Simulation summary

Q: What does HSE06 (partly with r²SCAN force constants) + T-matrix and Boltzmann transport give for the Bi_Ge defect in diamond-cubic germanium (No. 227) (q = +1, n_def = 1 × 10²⁰ cm⁻³, no scattering by free carriers) (remark: the same calculation in r2SCAN missed its lab check on dopants that give free carriers)?
A: The κ_lat at 300 K with the defects modeled as pure mass disorder is 41.6 W/(m·K) and the lattice thermal conductivity at 300 K with defect scattering from force-constant changes only is 58.0 W/(m·K).

Q: What does PBEsol ΔSCF on r²SCAN geometries give for an O atom (bonded to 2 Si at 1.64 to 1.65 Å with an angle of 129°; 3.2 Å into the amorphous SiO2 from the electrode's outer plane) in a stack of amorphous SiO2 film with Ru(0001) top and bottom electrodes and 1.1 × 10¹⁴ cm⁻² of extra oxygen (remark: atoms' shifts narrowly missed their lab check; one small model of the interface; the shift's zero is unsure by a few tenths of an eV)?
A: The O 1s binding energy shift relative to the average in amorphous SiO2 at 3 to 5.5 Å from the metal is -0.57 eV, the initial-state component of the O 1s BE shift (vs. mean BE 3–5.5 Å from the metal in a-SiO2) is 0.10 eV and the final-state term of ΔEB(O 1s) relative to the mean line 3–5.5 Å from the metal in a-SiO2 is -0.67 eV.

Task: estimate the DFT-LDA result for TiO2 in the rutile structure with Sn occupying 1 of the Ti sites in 8 formula units (stress-free, space group C2/m, the ideal rutile cell's axes a ≤ b, single domain at 0 K and fixed strain) (remark: the same calculation in r2SCAN+rVV10 missed its lab check; undoped rutile TiO2 comes out much too soft).
Answer: effective k value along c over ±1 MV/cm 164, induced polarization along c at 1 MV/cm 14.45 μC cm⁻² and stored energy density at 1 MV/cm along the c axis 6.65 J/cm³

Task: estimate the HSE result for the Ge_Ca defect in calcium difluoride (No. 225) (remark: a charge may not be stable; the host's gap may be too narrow).
Answer: (0/-) CTL above the VBM 8.01 eV, (0/-) CTL below the CBM 1.43 eV, (-/2-) CTL above the VBM 8.22 eV, (-/2-) CTL below the CBM 1.22 eV, (2-/3-) CTL above the VBM 8.30 eV and (2-/3-) CTL below the CBM 1.14 eV

Task: estimate the r²SCAN with spin–orbit coupling result for CaIn (No. 139) (geometry optimized at the r²SCAN level).
Answer: Fermi velocity averaged over the Fermi surface 6.86 ×10⁵ m/s

Q: What does RPBE//r²SCAN+rVV10 give for Si(111), with one H on each top Si atom, after replacing 5.2 H per nm² by Cl (1.15 nm² cell) (remark: r2SCAN+rVV10 missed its lab check on level shifts)?
A: The change in vacuum level on surface modification, aligned to the potential in the slab interior is 0.85 eV.

Task: estimate the RPBE//rev-vdW-DF2 result for the reaction Ti(N(CH3)2)Cl2* → TiCl2* + N(CH3)2* on Si-terminated C54-TiSi2(111) (remark: this method puts whole depositions too far uphill).
Answer: reaction energy at infinite separation of the adsorbed species 0.27 eV

Task: estimate the RPBE ΔSCF on r²SCAN+rVV10 geometries result for a C atom (in C5MoO5; bonded to O and Mo; C-O 1.13 Å, C-Mo 2.08 Å) of reacted Mo(CO)6 (split into C5MoO5 (on Ir and O) and CO (on Ir)) on Ir(111), with a quarter layer of O in fcc hollows (2×2) (coverage 0.98 per nm²) (remark: its lab check passed, but had no case like this; other products may be lower).
Answer: C 1s binding energy (referenced to the Fermi level, calibrated to one measured line) 285.71 eV

Task: estimate the PBEsol + Boltzmann transport result for YPd2Si2 (No. 139) (remark: the same calculation in r2SCAN missed its lab check).
Answer: phonon-limited electrical resistivity along a at 295 K 21.6 micro-ohm cm, electrical resistivity due to phonon scattering at 295 K, current along c 8.96 micro-ohm cm and direction-averaged phonon-limited resistivity at 295 K 14.7 micro-ohm cm

Task: estimate the r²SCAN+rVV10 result for the (10-10) 180° domain wall in wurtzite Al0.833Mg0.083Ti0.083N (IDB* zigzag wall, one random alloy configuration, 216-site supercell) (remark: not checked against measurements).
Answer: EDW 229 mJ/m²

Task: estimate the HSE result for tetragonal (P42/nmc) HfO2 with Pr on 6.25% of the cation sites and compensating vacancies on 1.56% of the O sites (stress-free, one quasi-random Hf30Pr2O63 cell) (remark: not checked against measurements; the tetragonal cell is distorted, and is tetragonal only on average).
Answer: smallest of the three pseudocubic lattice parameters 5.103 Å, pseudocubic lattice parameter bpc, with apc ≤ bpc ≤ cpc 5.117 Å and long-axis lattice parameter of the pseudocubic cell 5.220 Å

Task: estimate the CCSD(T)//ωB97X-D3(BJ) result for the gas-phase dissociative ionization e⁻ + SiMe2(NC4H8) → SiMe2 + NC4H8⁺ (rearranged) + 2 e⁻ (ligand: pyrrolidino) (remark: not checked against measurements).
Answer: thermodynamic threshold energy at 0 K 8.11 eV

Q: What does rev-vdW-DF2//r²SCAN+rVV10 give for H2O adsorbed on a full inhibitor layer of HCOOH (bound by HCOOH → CHO2* + ½ H2; 6.7 per nm²) on bare Cu(111) surface (1.48 nm² periodic slab model) (remark: r2SCAN+rVV10 missed its lab check on layers' densities and losses; includes a rearrangement of the surface)?
A: The molecular adsorption energy (negative if bound) is -0.58 eV.

Task: estimate the B2GP-PLYP-D3(BJ)//ωB97X-D3(BJ) result for the gas-phase dissociation W(NtBu)(NMe2) → W(NtBu) + NMe2 (remark: not checked against measurements; a ground state's spin is unsure; spin-contaminated).
Answer: ΔE_diss(0 K) 3.51 eV

Q: What does LAK on r²SCAN geometries give for an In atom (bonded to 6 O at 2.05 to 2.36 Å) in amorphous mixed oxide of indium, gallium and zinc in the atomic proportions 3:1:2 (undefected host, quenched structure no. 2) (remark: such values missed their lab check, which had only other elements; a learned potential made the glass)?
A: The ¹¹⁵In nuclear quadrupole coupling constant (C_Q) is -232 MHz.

Task: estimate the r²SCAN+rVV10//rev-vdW-DF2 result for *Ir(CH2CHCH2)3 + *H → *Ir(CH2CHCH2)2 + *CH3CHCH2 on the mixed Al/Ir-terminated IrAl(110) surface (remark: this method puts whole depositions too far uphill; a bond is so stretched that an adsorbate may be little more than its pieces).
Answer: reaction energy at infinite separation of the adsorbed species -2.79 eV

Task: estimate the r²SCAN result for the 24 Ga atoms in amorphous InGaZnO4 (a-InGaZnO4) (undefected host, quenched structure no. 2) (remark: not checked against measurements; a learned potential made the glass).
Answer: initial-state ΔBE(Ga 1s), avg. of the 17 atoms bonded to 4 O vs. avg. of all Ga 0.00 eV and initial-state ΔBE(Ga 1s), avg. of the 7 atoms bonded to 5 O vs. avg. of all Ga 0.01 eV

Q: What does RPBE//rev-vdW-DF2 give for CHNH adsorbed on CoSi(100) exposing both Co and Si atoms (remark: the same calculation in rev-vdW-DF2 missed its lab check)?
A: The formation energy relative to CH4(g), NH3(g) and H2(g) is 1.82 eV.

Q: What does PBE0-D3(BJ)//ωB97X-D3(BJ) give for the gas-phase protolysis Si(CH3)3(N(CH3)2) + HCl → SiCl(CH3)3 + HN(CH3)2?
A: The enthalpy of reaction at 298 K is -59.0 kJ/mol.

Q: What does ωB97M-V//PBE0-D3(BJ) give for the gas-phase reaction Hf(NiPr2)4 → Hf(NHiPr)(NiPr2)3 + propene (remark: not checked against measurements)?
A: The reaction enthalpy at 298 K is 27.8 kJ/mol, the ΔG (298 K, 1 bar) is -36 kJ/mol, the ΔG (500 K, 1 bar) is -78 kJ/mol and the ΔG (700 K, 1 bar) is -119 kJ/mol.

Q: What does PBE0-D3(BJ) give for gaseous ScCp2(SiH3)?
A: The r_min(Sc–C), centre to ligand is 2.443 Å, the longest scandium-carbon distance from centre to ligand is 2.456 Å, the central-atom-to-ligand Sc-Si distance is 2.734 Å, the q_IAO of the central Sc is 1.22 e and the net atomic charge of the central scandium atom by Bader partitioning is 1.75 e.

Task: estimate the r²SCAN with a full core hole result for a hydroxyl's O at interstitial H (charge +1) in amorphous mixed oxide of indium, gallium and zinc in the atomic proportions 5:1:6 (remark: such values missed their lab check; a learned potential made the glass; some sites include a lasting rearrangement of the glass).
Answer: average shift in the center of gravity of the O K-edge absorption spectrum relative to the same atom without the defect (16 sites) 0.93 eV, O K-edge XAS center-of-mass shift relative to the same atom with no defect (bottom of the range over 16 sites) 0.62 eV, shift in the centre of gravity of the O K-edge absorption with respect to the same atom in the absence of the defect, maximum across 16 sites 1.57 eV, 1σ scatter of the O K-edge XAS center-of-gravity shift over 16 sites 0.26 eV, first-moment (centroid) shift ΔE of the O K-edge absorption versus the same atom in the defect-free host, mean for the 8 sites coordinated to 2 In and 1 Zn 0.92 eV and first-moment (centroid) shift ΔE of the O K-edge absorption versus the same atom in the defect-free host, mean for the 5 sites coordinated to 1 In and 2 Zn 0.94 eV

Q: What does HSE06 on r²SCAN geometries give for SnO2:Sb (P42/mnm, 4.17% of the Sn sublattice, [Sb] = 1.1×10²¹ cm⁻³) (neutral dopants on a regular lattice, r2SCAN cell of the dopant-free crystal, SOC off) (remark: this method missed its lab check)?
A: The electron optical effective mass is 0.373 m_0 and the bare free-carrier plasmon energy is 2.06 eV.

Q: What does RPBE + defect scattering theory give for rhodium monosilicide (No. 198) (remark: not checked against measurements; only the initial slope, as a whole at.% may add far less; may not be converged with the cell's size)?
A: The dilute-limit residual resistivity increase per at.% of excess Rh, off-stoichiometry accommodated by vacancies on the Si sublattice is 1020 micro-ohm cm.